Computed values

compound, space group, system, method, remark, result
Ge, Fd-3m, "ordered substitutional alloy with Si occupying 1/32 of the Ge sites, neutral Ge31Si supercell, space group I-43m", DFT-PBEsol, -, mean lattice parameter ⟨a⟩ (host-cell basis) 5.665 Å
wet-etch cleavage of the Ge–O bond of Ge(GeH3)3–OGeH3 (Ge native-oxide cluster model) by HCl(aq), -, "reactants plus 3 explicit H2O, preformed etchant complex conc. 1 M, associative mechanism", LC-ωPBE-D3(BJ)/SMD//B3LYP-D4, this method missed its lab check, ΔG(separated reactants → reactant complex) at 25 °C 3.2 kJ/mol; Gibbs free energy change for forming the intermediate adduct from the separated reactants at 25 °C -7.9 kJ/mol; Gibbs free energy change from the separated reactants to the product complex at 25 °C -12.7 kJ/mol
"SiO2 on strained Si0.5Ge0.5(001), lattice-matched in-plane to Si", -, "Si dangling bond (backed by two Si and one Ge, a model of the Pb1 centre) with added H near the interface, at a depth of 1.0 Å in the Si0.5Ge0.5 from interface 1", HISS, one site in one model; a lower structure may be missing; the same calculation in HSE06 missed its lab check, "passivation energy referenced to molecular H2 (negative = exothermic, E_F at mid-gap of Si0.5Ge0.5) -1.13 eV"
non-crystalline In-Zn oxide of metal composition In:Zn = 2:1, -, "Zn atom (with a share of the trapped electrons; neighbours O at 1.98, 1.98 and 2.18 Å; nearest metal In at 2.58 Å; 1.77 Å from the defect) at an O vacancy (charge 0; the missing O was bonded to 3 In and 1 Zn; nearest metals Zn at 1.8 Å, In at 1.8 Å, In at 2.5 Å, In at 2.7 Å and Zn at 3.8 Å)", DFT-r2SCAN, not checked against measurements; a learned potential made the glass; with the core hole its sign may differ, "initial-state Zn 1s core-level shift (CLS) from the mean Zn binding energy in the defect-free film 0.67 eV; initial-state contribution to the Zn 1s binding energy shift, referenced to the same atom with no defect present 0.14 eV"
Aurivillius-phase Bi2O9SrTa2, Cmc21, ruthenium substitutional on bismuth (Ru_Bi), r2SCAN with HSE06 band edges, the carriers may be the host's own; a charge may not be stable; a further charge may be stable, most positive stable charge state 5 e
2×1-reconstructed Si(001) with rebonded SB steps and no spectator adsorbates, -, "reaction CH3* + H* → CH4(g) (recombinative desorption) at the two atoms of the upper terrace's last dimer (Si-CH3 and Si-H), slab model with a 4.73 nm² lateral cell", rev-vdW-DF2//r2SCAN+rVV10, "r2SCAN+rVV10 missed its lab check on barriers; the steps were kept buckled, though a level form with spins is lower in some methods", activation barrier 2.66 eV
the aqueous cleavage of the Sn-O bond of Sn(OH)3-OSn(OH)3 (a cluster model of SnO2) by HF2⁻ with NH4⁺, -, "3 further explicit waters, etchant at 1 mol/L, its parts already together, a path on which the metal first binds the new group", ωB97M-V/SMD//B3LYP-D4, "this method missed its lab check; the change with temperature is unreliable; the metal has fewer neighbors than in many solids, so may react far more easily than its film; the metal may hold too few waters; ωB97M-V's barriers on metals are below measured ones; forms with a further bridge, which can be much lower, were left out", Gibbs free energy of activation ΔG‡ at 80 °C for the greatest climb from the reactants or any previously reached minimum 49.2 kJ/mol; common logarithm of the transition-state theory (TST) rate per bond per second with 1 molar pre-associated etchant at 80 °C 5.6
"fluorinated (111) facet of bixbyite-structured Y2O3 carrying 3.1 bridging fluorine atoms per square nanometer, after taking up 3.1 HF per square nanometer", -, "reaction HF(g) → HF(surface, split or whole), periodic surface cell, 1.94 nm² in area", r2SCAN+rVV10, "not checked against measurements; a rebuilt layer, which a real surface needn't reach", "mean reaction energy between zero coverage and this coverage -2.47 eV; incremental reaction energy, averaged from 2.1 per nm² up to this coverage -2.43 eV"